formula, symmetry, theory, result, expt.
monoclinic ScHf4Ti4N11, C2/m, r²SCAN, atomic volume 11.6 Å3/atom, -
FeNi12Ga2Sb, I4/mmm, r²SCAN, ρ_calc 9.30 g/cc; ΔE vs. competing phases 19 meV/atom; cohesive energy of the solid 4.48 eV per atom; electronic DOS g(EF) 0.70 per eV per atom, -
(110)-oriented cubic Sc2CuAl surface, Fm-3m, r²SCAN, work function φ 3.96 eV, -
BeAl2O4, Fd-3m, r²SCAN, ρ_calc 3.71 g/cc; cohesive energy of the solid 6.37 eV per atom, "BeAl2O4 (olivine, Pnma): density 3.72 g/cm³ (298 K, X-ray)"